First-principles data

crystal & symmetry & system & theory & result & lab value \\
\hline
KNb$_2$O$_5$ & I4$_1$/amd & wavelength: 633, thickness: 10 & DFT (PBEsol) & least plasma energy over polarisations 0.87 eV; ratio of the second-greatest to the greatest of the three principal plasma energies 1; width of the clear window above the lowest plasmon 0.08 eV; reflectance at 633 nm 24 %; plasmonic quality −ε1/ε2 at 633 nm 0.00; lightness L* 42 & - \\
K2O2 & Cmce & - & hybrid DFT (HSE06) & computed least direct gap 4.33 eV & - \\
RbAu$_3$S$_2$ & P$\bar{3}$m1 & - & r2SCAN+rVV10 & magnetic moment 0.00 μB per atom & - \\
Ba$_2$Ni$_9$B$_6$ & R$\bar{3}$c & - & DFT (r2SCAN) & density 6.98 g/cm³; energy above competing phases -5 meV/atom; cohesive energy 5.21 eV/atom; states at Fermi level 0.37 per eV per atom & - \\
Cs$_2$CdZrSe$_4$ & Fddd & - & hybrid DFT (HSE06) & computed band gap 3.32 eV & - \\
Cs4CdP2 & R-3m & - & r2SCAN+rVV10 & computed band gap 0.95 eV & - \\
Rb3SnP3S8 & Cmcm & - & DFT (r2SCAN) & computed Kane energy of the transition across the least direct gap 0.00 eV & - \\
Be(OH)F & Cc & - & DFT (PBEsol) & volume 8.7 Å³ per atom & - \\
LaMgIn & P$\bar{6}$2m & - & DFT (r2SCAN) & volume 28.7 Å³ per atom & - \\
KCu$_2$S$_2$ & Imm2 & wavelength: 633, thickness: 10 & DFT (r2SCAN) & yellowness b* 45; chroma C* 62; share of sunlight that a flat surface absorbs 60 %; share of daylight that a film 10 nm thick passes 96 %; width of the hyperbolic range of photon energy 1.90 eV & - \\
RuIrP & F$\bar{4}$3m & - & DFT (r2SCAN) & formation energy -0.43 eV per atom & - \\
SrZnGe$_2$O$_6$ & C2/m & - & hybrid DFT (HSE06) & computed band gap 4.87 eV & - \\
beta-Ga2Se3 & Cc & - & hybrid DFT (HSE06) & computed band gap 2.12 eV & band gap = 2.04 eV (β, 77 K, indirect, electroabsorption) \\
Cu$_2$Ga$_2$Te$_3$S & C2 & - & DFT (r2SCAN) & volume 24.9 Å³ per atom & - \\
CsTaO$_2$F$_2$ & P$\bar{6}$2m & - & r2SCAN+rVV10 & volume 17.5 Å³ per atom & - \\
YPd2Sb & Fm-3m & - & DFT (r2SCAN) & width of the hyperbolic range of photon energy 0.00 eV; chroma C* 23; lightness L* 80; redness a* 1; yellowness b* 23; least plasma energy over polarisations 3.49 eV & - \\